At the r2SCAN meta-GGA level, SrNaAs (F-43m) shows a unit cell dimension a of 7.198 Å, a density ρ of 3.304 g/cm^3, a mean nearest-neighbor separation of 3.117 Å and a Sr–neighbour distance averaged over the 4 closest atoms of 3.117 Å.